{"compound": "RuZrLiAs", "space_group": "F-43m", "method": "PET-OMAD-S (machine-learned potential)", "min. optical phonon freq. at Γ (imag. as negative) [cm^-1]": 160.2, "isotropic average of the lattice thermal conductivity tensor at 300 K [W/(m·K)]": 7.520, "isotropic average of the lattice thermal conductivity tensor at 300 K in the absence of isotopic disorder [W/(m·K)]": 7.751}
{"compound": "4H-SiC", "space_group": "P63mc", "system": "+0.5% biaxial strain in the (10-10) plane", "method": "HSE03", "computed electronic band gap [eV]": 2.86, "measured": "unstrained SiC (4H, P63mc): band gap 3.2 eV (300 K)"}
{"compound": "In3Ni2", "space_group": "P-3m1", "system": "+1.6% uniaxial strain along [11-20], other dimensions held", "method": "MACE-MPA-0 (machine-learned potential)", "E_strain [meV/atom]": 1.962, "σ (uniaxial, tension positive) [GPa]": 2.112}
{"compound": "SnGe4", "space_group": "R3m", "system": "at 6 GPa", "method": "GFN1-xTB (tight binding)", "average volume per atom [Å3/atom]": 24.0}